First-principles data

| Formula | Symmetry | System | Functional | Remark | Gallium-69 contact hyperfine constant [MHz] | Dipolar hyperfine coupling T(⁶⁹Ga) (A∥ = A_iso + 2T) [MHz] |
|---|---|---|---|---|---|---|
| wurtzite GaN | P63mc, No. 186 | Mo atom occupying a Ga lattice site (MoGa), charge +2, spin 1/2, about Cs symmetry, nucleus: Ga with 4 N at 1.92 to 2.03 Å, 3.27 Å from the atom with the most spin | HSE06 | the isotropic part lacks core polarization | 3.90 | -0.63 |
| cubic GaAs | - | defect pair of interstitial H and a Sn atom occupying a Ga lattice site (H_i–Sn_Ga), charge +1, spin 1/2, about C3v symmetry, nucleus: Ga with 4 As at 2.45 to 2.47 Å, 4.09 Å from the atom with the most spin, mean of 3 alike | r2SCAN on HSE06 geometries | this charge is never the stable one; the isotropic part lacks core polarization; in a test radical the isotropic part was over 25% off the all-electron value | 21.3 | 5.94 |
| alpha-Al2O3 | R-3c, No. 167 | defect pair of a Ge atom occupying an Al lattice site and a Ga atom occupying an Al lattice site (GeAl–GaAl), charge 0, spin 1/2, about C3 symmetry, nucleus: Ga with 6 O at 1.90 to 2.05 Å, part of the defect, 2.79 Å from the atom with the most spin | PBEsol on HSE06 geometries | this charge is never the stable one; the isotropic part lacks core polarization | -11.5 | 0.55 |
| monoclinic ZrO2 | P21/c | Ga on Zr's site, charge +2, spin 3/2, about C1 symmetry, nucleus: Ga with 5 O at 1.87 to 2.17 Å, part of the defect, 2.17 Å from the atom with the most spin | DD-PBE0 on HSE06 geometries | a lower, rearranged state exists; the isotropic part lacks core polarization | -34.9 | 0.41 |